Calculated properties

Formula; Space group; Case; Method; Remark; Result
MgCu2-type LaAl₂; -; -; LDA; -; electronic DOS in a window of about ±0.2 eV centered on the Fermi energy 0.637 states/eV per atom
B₆N₅P; P6̄m2, no. 187; under 4 GPa pressure; MACE-MPA-0+D3(BJ) (machine-learned potential); -; volume 9.3 Å³ per atom
Ni₂GeSi; Pmc2₁, no. 26; +1.5% isotropic strain within the (001) plane; WC; -; computed band gap 0.00 eV
Ti₂WSi₂Ge₄; C2, no. 5; uniaxial strain ε = +2.4% along [010]; GGA-PBEsol; -; volume 14.9 Å³ per atom
CdMg₅Te₆; C2, no. 5; uniaxial strain ε = +2% along [010]; LDA; -; m_e* 0.39 m_0
GeSiN₂O; Cm, no. 8; -0.75% isotropic strain within the (100) plane; LDA; -; m_e* 0.42 m_0
YAlN₂; P3̄m1, no. 164; -; HSE; doubtful: the step to a band edge, which was taken from another method's bands, may not hold here; computed band gap 0.97 eV
SnCd₃Se₂Te₂; P4mm, no. 99; +3% isotropic strain within the (001) plane; rev-vdW-DF2; -; "lattice parameter along the a axis 4.354 Å; c lattice constant 11.74 Å; density 6.485 g cm⁻³; nearest-neighbor distance averaged over all atoms 2.850 Å; shortest Se–X distance (X in the first shell) 2.793 Å; d_max from Se to its first coordination shell 3.079 Å"
Co₃PdFe₂; P3m1, no. 156; -; MACE-MPA-0 (machine-learned potential); without LO-TO splitting; highest phonon wavenumber at q = 0 (without LO–TO splitting) 232 cm-1
Ga₂Al₃P₂As₃; R3m, no. 160; -; LDA; doubtful: it includes the strain energy of another functional's geometry; enthalpy of formation -0.47 eV atom⁻¹
Cd8S7Se; P3m1; -; LDA; -; "density 5.174 g cm⁻³; nearest-neighbor distance averaged over all atoms 2.495 Å; lattice parameter along the a axis 4.086 Å; c lattice constant 26.70 Å; mean Cd-site bond distance (CN = 4) 2.503 Å"
Pd6GeSi5; P4mm; -; AM05; doubtful: it includes the strain energy of another functional's geometry; enthalpy of formation -0.56 eV atom⁻¹
LaBiAl₂O₆; P4₂/mcm, no. 132; -; GGA-PBE; -; "density 7.461 g cm⁻³; nearest-neighbor distance averaged over all atoms 2.037 Å; lattice parameter along the a axis 5.367 Å; c lattice constant 7.692 Å"
Ru5Co; P-3m1; -; GGA-PBEsol; -; volume 12.9 Å³ per atom
ZrTi₃Nb₂N₆; P4/mmm, no. 123; uniaxial strain ε = +4.5% along [100]; LDA; -; electronic DOS in a window of about ±0.4 eV centered on the Fermi energy 0.466 states/eV per atom
InNbS4; P-6m2; -; optB88-vdW; -; electronic DOS in a window of about ±0.2 eV centered on the Fermi energy 0.983 states/eV per atom